Formula	Symmetry	Functional	Result	measured
Ba3 O7 V2	I4/mmm, No. 139	HSE06	calculated least direct gap 2.28 eV; density 6.23 g/cm³; energy above competing phases 71 meV/atom	-
Fe2 O5 Sr3	Immm, No. 71	HSE06	calculated least direct gap 2.31 eV	-
Ga2 O6 Sr3	R3, No. 146	HSE06	calculated least direct gap 4.55 eV	-
O20 Sn7 Ti3	Cmmm, No. 65	HSE06	calculated least direct gap 3.70 eV	-
Bi1 O4 Sc1	Cmmm, No. 65	HSE06	calculated least direct gap 1.93 eV; density 6.91 g/cm³; energy above competing phases 50 meV/atom	-
lithium nitride hydride	I4₁/a, No. 88	HSE06	calculated least direct gap 3.44 eV; density 1.25 g/cm³; energy above competing phases -4 meV/atom	-
defect chalcopyrite cobalt thiogallate	-	HSE06	calculated least direct gap 3.25 eV; calculated band gap with spin-orbit coupling 3.09 eV	-
In2 O6 Zn3	R3m, No. 160	HSE06	calculated least direct gap 2.24 eV; calculated band gap with spin-orbit coupling 2.23 eV	In2 O6 Zn3 (lamellar, wurtzite-type ZnO slabs interspersed with InO3 lamella, R-3m): band gap 2.6 eV